At the HSE level, Rb2SrGe4 [#160] shows a net magnetization of 0.00 μB per atom.

According to r²SCAN+U, RbMn3O6 [#12] has a net magnetization of 0.00 μB per atom.

At the r²SCAN+rVV10 level, Cs5SbBrCl [#160] shows a net magnetization of 0.00 μB per atom.

According to r²SCAN+rVV10, AgZnI3 [#8] has a net magnetization of 0.00 μB per atom.